r2SCAN+rVV10 predicts that Ca3CdZnAs2S2 (P2/m) has a volume per atom of 23 Å³ per atom.
r2SCAN+U predicts that Vac_{Ni}× in Ni7MnO8 (Fm-3m) has a change in total supercell magnetisation on introducing a vacancy of -4 μB.
HSE06 gives Li4CdTe3 (C2221) a theoretical direct band gap of 2.73 eV.
r2SCAN predicts that KSi18C18H12Br (P312) has a shear modulus G of 35 GPa and a Young's modulus E of 86 GPa.